| compound | case | theory | remark | ¹⁷O C_Q [MHz] |
|---|---|---|---|---|
| non-crystalline InGaZnO4 formed by cooling at 270 kelvin per picosecond | O atom (bonded to 1 Ga and 3 Zn; 3.16 Å from the defect) at interstitial H (charge -1; as a hydroxyl; nearest metals Zn at 2.4 Å, Zn at 2.5 Å, In at 2.7 Å, In at 2.8 Å and Ga at 3.2 Å) | HSE06 on r2SCAN geometries | such values missed their lab check; a learned potential made the glass; metals trap two of the electrons, and in HSE06 such forms are almost never as stable as charge +1 | 1.94 |